Simulation summary

With r2SCAN+rVV10 with HSE06 band edges, we obtain for a GaP (110)/La2Hf2O7 (110) heterostructure a valence band offset ΔEv (positive if lower in La2Hf2O7) of 2.62 eV and a conduction band offset ΔEc (positive if lower in La2Hf2O7) of -1.07 eV.

Calculations on Cd(0001) on In2O3(0001) (corundum structure) with r2SCAN+rVV10 yield an equilibrium interfacial distance d0 of 1.94 angstrom.

With r2SCAN+rVV10, we obtain for a film of Fe4N (110) on Cu3VS4 (110) a shortest distance across the interface of 2.21 angstrom and an interface dipole of -1.22 eV.

Calculations on a film of ScAl3 (110) on ZrMo2O8 (001) with r2SCAN+rVV10 yield a shortest distance across the interface of 1.78 angstrom and an interface dipole of -1.66 eV.

Calculations on a film of RhO2 on GaN (0001) with DFT-r2SCAN yield an interface energy E_int of -1.45 J m-2.

Calculations on InSe on PtSSe with r2SCAN+rVV10 yield an interlayer binding energy per unit area of 12.82 meV/Å², an interlayer distance d of 3.57 angstrom and an interface dipole of -0.008 eV.

Calculations on Pa-3 PdAs2(111) on Pnma Sr2Ge(001) with r2SCAN+rVV10 (remark: this method failed a lab check: work of separation) yield a work of interfacial separation of 1.91 J m-2.

Calculations on the 4H-SiC–a-SiZnO3 interface with r2SCAN with hybrid band edges (remark: a learned potential made the glass) yield a valence band offset ΔEv (positive if lower in SiZnO3) of 2.812 eV.

With r2SCAN+rVV10 with HSE06 band edges, we obtain for monolayer α-In2Se3 (octahedral In down) on VSe2 (remark: this method failed a lab check: a barrier's change between two contacts, against spectra) an n-SBH of 0.009 eV and a p-SBH of 1.528 eV.

With r2SCAN+rVV10 with HSE06 band edges, we obtain for a NbP (101) contact on La2O2Se (01-11) (remark: this method failed a lab check: a barrier's change between two metals on one substrate) an n-SBH of 1.19 eV and a p-SBH of 2.07 eV.

With r2SCAN+rVV10, we obtain for monolayer TiS3 on Bi(0001) an unrelaxed work of separation W_sep of 0.334 J m-2, a monolayer–substrate separation of 3.191 angstrom, a contact work function of 4.309 eV and a change in E_vac after adding the 2D layer of 0.692 eV.

With r2SCAN+rVV10 with HSE06 band edges, we obtain for a BaSe3 (001)/NiSi3P4 (100) heterostructure a valence band offset ΔEv (positive if lower in NiSi3P4) of -1.23 eV and a conduction band offset ΔEc (positive if lower in NiSi3P4) of -0.28 eV.

With DFT-r2SCAN, we obtain for Sm on InP(001) an interface energy E_int of -3.92 J m-2.

Calculations on a HfSiO4 (110)/AgAlTe2 (110) heterostructure with r2SCAN+rVV10 with HSE06 band edges yield a valence band offset ΔEv (positive if lower in AgAlTe2) of -4.09 eV and a conduction band offset ΔEc (positive if lower in AgAlTe2) of 1.24 eV.

Calculations on Fm-3m Au(110) on F-43m SiGe(110) with r2SCAN+rVV10 yield a shortest distance across the interface of 2.36 angstrom and an interface dipole of 0.07 eV.

Calculations on monolayer Bi2Se3 on TiS2 with r2SCAN+rVV10 with HSE06 band edges (remark: this method failed a lab check: a barrier's change between two contacts, against spectra) yield a p-SBH of 0.547 eV.

With r2SCAN+rVV10 with HSE06 band edges, we obtain for a BaSe3 (100)/Mg3NF3 (100) heterostructure a valence band offset ΔEv (positive if lower in Mg3NF3) of 1.02 eV and a conduction band offset ΔEc (positive if lower in Mg3NF3) of -2.60 eV.

Calculations on an AgGaTe2 (110)/ZnSnSb2 (110) heterostructure with r2SCAN+rVV10 with dielectric-dependent hybrid r2SCAN band edges (remark: not checked against measurements) yield a valence band offset ΔEv (positive if lower in ZnSnSb2) of -0.57 eV and a conduction band offset ΔEc (positive if lower in ZnSnSb2) of 0.27 eV.

With r2SCAN+rVV10, we obtain for a film of AlN (10-10) on TiN (100) (remark: this method missed its lab check) a total (electronic + ionic) dielectric constant of the film's bulk phase along the interface normal of 7.74 and a bulk ε∞,zz of the film material (z along the film normal) of 4.19.

Calculations on a cubic ZrO2 (111)/Ag2GeS3 (100) heterostructure with r2SCAN+rVV10 with HSE06 band edges yield a valence band offset ΔEv (positive if lower in Ag2GeS3) of -1.97 eV and a conduction band offset ΔEc (positive if lower in Ag2GeS3) of 1.40 eV.

With r2SCAN+rVV10, we obtain for the interface between Ir (001) and Ta-terminated TaN (10−11) (tungsten carbide type) (remark: this method failed its lab check) a work of separation (WoS) of 6.12 J m-2, a work of adhesion (capped at twice the metal surface energy) of 6.12 J m-2 and a contact angle of 44 deg.

Calculations on a film of Zr (10-11) on BaCl2 (101) with r2SCAN+rVV10 yield a shortest distance across the interface of 2.73 angstrom and an interface dipole of 1.02 eV.

With DFT-r2SCAN, we obtain for VIr3 on Si(110) an interface energy E_int of -0.17 J m-2.

With r2SCAN+rVV10 with HSE06 band edges, we obtain for a ZrN (100) contact on rhombohedral Ga2O3 (01-12) (remark: this method failed a lab check: a barrier's change between two metals on one substrate) an n-SBH of 0.09 eV and a p-SBH of 4.55 eV.